DFT results

Task: estimate the r2SCAN+rVV10 result for the Ti-Co-Bi compound TiCoBi [F4̄3m].
Answer: enthalpy of formation -0.29 eV atom⁻¹

Q: What does HSE give for Gd₂Mo₃O₁₂ (gadolinium molybdate) [C2/c]?
A: The calculated minimum direct band gap is 4.70 eV and the calculated band gap with SOC is 4.69 eV.

Q: What does r2SCAN+rVV10 give for gallium vanadium oxide (Ga₂VO₄) [Imma]?
A: The shear modulus is 79 GPa and the Young's modulus is 210 GPa.

Q: What does r²SCAN give for CdCu₂GeTe₂S₂ [C2]?
A: The enthalpy of formation is -0.34 eV atom⁻¹.

Q: What does r2SCAN+rVV10 give for sodium vanadium oxide (Na₂VO₃) [C2/m]?
A: The average volume per atom is 10.6 Å³/atom.

Task: estimate the r²SCAN result for zirconium nickel antimonide (Zr₅NiSb₃) [P6₃/mcm].
Answer: average volume per atom 20.6 Å³/atom

Task: estimate the HSE result for Mg2NbN3 [C2/c].
Answer: average volume per atom 10.2 Å³/atom

Task: estimate the HSE result for Ba₂CN₂F₂ [P3̄m1].
Answer: net magnetization 0.00 μB/atom